Crystal	Space group	Method	Compression modulus [GPa]
ordered Cd$_{0.2}$Zn$_{0.8}$O	I$\bar{4}$m2	DFT (r2SCAN)	141
Au$_{3}$PSe$_{4}$	Pmn2$_{1}$	DFT (PBEsol)	46
RuNiGaMg	Pmmm	DFT (PBEsol)	159
Ge2Sn4SiC	Amm2	DFT (PBEsol)	60